First-principles data

PBEsol on r2SCAN geometries run on ruthenium (Ru) (P6_3/mmc), F interstitial at the (10-12) CTB (remark: not checked against measurements) finished: segregation energy (on the lowest site in the fault, negative if bound) = -2.058 eV
r2SCAN run on silicon carbide (SiC) (F-43m), bismuth on a silicon site at an antiphase domain boundary lying on (110), translated along the interface relative to the ideal geometry, total charge +1 (remark: not checked against measurements; the reference site may not be converged) finished: segregation energy (on the site nearest the fault plane, negative if bound) = -0.754 eV